DFT results

| crystal | symmetry | method | result |
|---|---|---|---|
| SrLa₂IrO₆ | P2₁/c, No. 14 | DFT (r2SCAN) | modulus of the Ir atomic spin moment with SO coupling 0.09 Bohr magnetons |
| Cs₂IrH₄F₁₀ | P2₁/c, No. 14 | DFT (r2SCAN) | modulus of the Ir atomic spin moment with SO coupling 0.10 Bohr magnetons; total spin moment (SOC included) 0.18 μB per formula unit |
| K₃IrCl₇ | Cm, No. 8 | r2SCAN+rVV10 | modulus of the Ir atomic spin moment with SO coupling 0.06 Bohr magnetons |
| Cs₂IrCl₆ (dicesium hexachloroiridate) | Fm-3m, No. 225 | r2SCAN+rVV10 | modulus of the Ir atomic spin moment with SO coupling 0.14 Bohr magnetons; total spin moment (SOC included) 0.25 μB per formula unit |
| CaSnIrO6 | P-31c | DFT (r2SCAN) | modulus of the Ir atomic spin moment with SO coupling 1.04 Bohr magnetons; modulus of the O atomic spin moment with SO coupling 0.16 Bohr magnetons |
| Ba6Au2Ga | Fmmm | r2SCAN+rVV10 | modulus of the Ga atomic spin moment with SO coupling 0.23 Bohr magnetons |
| Li₄SnIrO₆ | C2, No. 5 | DFT (r2SCAN) | modulus of the Ir atomic spin moment with SO coupling 0.16 Bohr magnetons |
| Cs2IrBr2F4 | I4/mmm | r2SCAN+rVV10 | modulus of the Ir atomic spin moment with SO coupling 0.25 Bohr magnetons; total spin moment (SOC included) 0.44 μB per formula unit |
| Ti₅AuZn₄ | Pmmm, No. 47 | DFT (r2SCAN) | modulus of the Ti atomic spin moment with SO coupling 0.76 Bohr magnetons |
| Bi₂CuIrO₆ | P2₁/c, No. 14 | DFT (r2SCAN) | modulus of the Ir atomic spin moment with SO coupling 0.21 Bohr magnetons; total spin moment (SOC included) 0.05 μB per formula unit |
| Yb4Rh7As6 | Im-3m | DFT (r2SCAN) | modulus of the Yb atomic spin moment with SO coupling 0.29 Bohr magnetons; total spin moment (SOC included) 1.17 μB per formula unit |
| AgIrF5 | C2/c | DFT (r2SCAN) | modulus of the Ir atomic spin moment with SO coupling 0.32 Bohr magnetons; total spin moment (SOC included) 0.21 μB per formula unit |
| SrBi₂IrO₆ | P2₁/c, No. 14 | DFT (r2SCAN) | modulus of the Ir atomic spin moment with SO coupling 0.35 Bohr magnetons |
| RaIrCl₆ | C2/c, No. 15 | r2SCAN+rVV10 | modulus of the Ir atomic spin moment with SO coupling 0.10 Bohr magnetons |
| Cs₂Cu₃IrF₁₂ | R-3m, No. 166 | DFT (r2SCAN) | modulus of the Ir atomic spin moment with SO coupling 0.02 Bohr magnetons; total spin moment (SOC included) 0.23 μB per formula unit |
| NaIrF5 | C2/c | DFT (r2SCAN) | modulus of the Ir atomic spin moment with SO coupling 0.35 Bohr magnetons; total spin moment (SOC included) 0.22 μB per formula unit |